First-principles data

Task: estimate the r2SCAN+rVV10 result for BaMnSe₃ (space group C2/c, monoclinic).
Answer: average volume of barium atoms by Bader partitioning 26.9 Å3, average volume of manganese atoms by Bader partitioning 10.1 Å3 and average volume of selenium atoms by Bader partitioning 29.6 Å3

Task: estimate the DFT (r2SCAN) result for Ta2O3(SO3)2 (space group P21/c).
Answer: average volume of tantalum atoms by Bader partitioning 9.2 Å3, average volume of sulfur atoms by Bader partitioning 13.4 Å3 and average volume of oxygen atoms by Bader partitioning 15.0 Å3

Task: estimate the DFT (r2SCAN) result for Ti₃PtN (space group Cmcm, orthorhombic).
Answer: average volume of titanium atoms by Bader partitioning 10.3 Å3, average volume of platinum atoms by Bader partitioning 26.0 Å3 and average volume of nitrogen atoms by Bader partitioning 11.6 Å3

Task: estimate the DFT (r2SCAN) result for PdCu₅Au₂ (space group I4/mmm, tetragonal).
Answer: average volume of palladium atoms by Bader partitioning 15.2 Å3, average volume of copper atoms by Bader partitioning 11.3 Å3 and average volume of gold atoms by Bader partitioning 17.9 Å3